Within HSE06, a W interstitial defect in cubic ordered In0.25Al0.75As (P-43m) (chemically ordered alloy) (remark: a lower state may be missing; this method missed its lab check) is found to have a lowest stable charge of 0.00 e.

Pd on As's site in monoclinic As2Se3 (P21/c) (on the 4e site with 3 Se neighbours at a mean 2.42 Å) was studied in DD-RSH-CAM (remark: a charge may not be stable), where its lowest stable charge equals -3 e.

Within HSE06, Ta on Ge's site in α-GeSe (Pnma) (remark: a further charge may be stable) is found to have a lowest stable charge of -1 e.

Bi-site Li in orthorhombic Ta2Bi2SrO9 (Cmc21) was studied in r2SCAN with HSE06 band edges (remark: a charge may not be stable; a further charge may be stable), where its lowest stable charge equals -2 e.

Within DD-RSH-CAM, B-site Pt in zinc-blende BP (F-43m) is found to have a lowest stable charge of -1 e.

Within HSE06, a Pd interstitial defect in ordered Hf0.5Zr0.5O2 (P-1) (chemically ordered alloy) (remark: a lower state may be missing; this method missed its lab check) is found to have a lowest stable charge of -2 e.

Within r2SCAN+rVV10 with HSE06 band edges, Hf-site K in 1T-HfS2 (remark: a lower state may be missing) is found to have a lowest stable charge of -3 e.

Al-site Re in monoclinic Al3YN4 (Cm) (atomically ordered alloy, substitution at the 2a Wyckoff site, 4 neighbouring N atoms, average site–N distance 1.96 Å) was studied in HSE06 (remark: a charge may not be stable), where its lowest stable charge equals -2 e.

Within DD-RSH-CAM, a Ta interstitial defect in A-type La2O3 (remark: a lower state may be missing; this method missed its lab check) is found to have a lowest stable charge of -1 e.

Within DD-RSH-CAM, Zn-site In in cubic ordered Mg0.125Zn0.875Se (F-43m) (ordered compound, not a random alloy, Wyckoff site 4b, 4 × Se at d_avg = 2.47 Å) (remark: a lower state may be missing; a charge may not be stable; a further charge may be stable; this method missed its lab check) is found to have a lowest stable charge of -1 e.

Within DD-RSH-CAM, a Si interstitial defect in ferroelectric orthorhombic ZrO2 (remark: a lower state may be missing; the guest may have taken a host atom's site; this method missed its lab check) is found to have a lowest stable charge of -4 e.